| compound | symmetry | case | theory | mean nearest-neighbour distance [angstrom] | minimum first-shell distance around Mo [angstrom] | longest Mo–neighbour distance in the first coordination sphere [angstrom] |
|---|---|---|---|---|---|---|
| Mo3P | I-42m | +1% biaxial strain in the (001) plane, other dimensions held | PBE | 2.488 | 2.457 | 3.226 |